Crystal  Symmetry  System  Method  Remark  Result
NaVF4  P21/c  (001) surface, 3.7 Å film  HISS  -  VBM depth below vacuum 7.39 eV
NbOBrI2  C2  Sn substituting for Nb, 25% Sn  r²SCAN+D3(BJ)  -  unit-cell parameter a 14.59 Å; lattice parameter b 3.868 Å; lattice constant c 12.33 Å; ⟨dNN⟩ (dopant site, 2-fold coordination) 2.018 Å; volumetric strain based on volume per atom 0.862 %
HfZrSn  P-62m  -  HSE06  -  DOS within ~0.2 eV of EF 0.392 states/eV per atom
Sn2SSe3  Cm  sheet, 2 layers  rVV10  doubtful  VBM depth below vacuum 6.06 eV
PbO2  #58  F-for-O substitution (F(O)), substituted fraction x = 1/16  HSE06  -  computed occupied-unoccupied gap 0.000 eV
Rb2NbCl6  #225  vanadium-for-Nb substitution, substituted fraction x = 1/4  r2SCAN  -  unit-cell parameter a 10.07 Å; volumetric strain based on volume per atom 0.135 %
HfZr2Rh3  -  (001) thin film, thickness: approx. 15 Å, indexing: ordered cell, substitution: Ni for outermost Rh  r2SCAN  -  work function 3.50 eV
GeSi11  #157  neutral vacancy on the Si sublattice (V(Si)) (site 4 of 5), Ge-rich limit, 36-atom supercell  PET-OMAD-S (machine-learned potential)  -  E_f 3.55 eV